DFT results

We ran HSE06 on the (101) face of MnHf2B2 in P4/mbm, No. 127 (t_film = 8.7 Å) and found that its calculated energy gap is 0.00 eV.

When the (101) face of Pt5Y4Ca in P4/mmm, No. 123 (t_film = 10.2 Å) is calculated with r²SCAN, the calculated energy gap is 0.00 eV.

When the (100) surface of Fr2SnI4 in I4/mmm (9.2 Å film) is calculated with r2SCAN+rVV10, the calculated energy gap is 1.45 eV.

When the (11-20) surface of La5As4Bi in R-3m (8.7 Å film) is calculated with r²SCAN, the calculated energy gap is 0.25 eV.

When the (110) face of InMnTi2 in P4/mmm, No. 123 (t_film = 6.4 Å) is calculated with r2SCAN+rVV10, the calculated energy gap is 0.00 eV.

We ran HSE12s on the (110) face of AgAuSc in P4/mmm, No. 123 (t_film = 5.0 Å) and found that its calculated energy gap is 0.00 eV.

We ran HISS on the (110) surface of AgCl in P42/mnm (7.5 Å film) (remark: doubtful: the cells may differ in a second way, such as a distortion that only some of them made, so their differences needn't come from the stated change) and found that its calculated energy gap is 4.01 eV. Experiment gives bulk AgCl (phase not stated) a band gap of 3.2 eV (50 K).

We ran HSE06 on Au4AgMgCa in I-4m2, No. 119 and found that its calculated energy gap is 0.00 eV.